DFT results

1. Zr-Nb-Zn compound ZrNbZn<sub>6</sub> (space group No. 123): r2SCAN density of states within about 0.4 eV of the Fermi level 0.493 states/eV per atom
2. L12 TiRh<sub>3</sub>, Re substitutional on Ti, site fraction 1/8: HISS density of states within about 0.4 eV of the Fermi level 0.406 states/eV per atom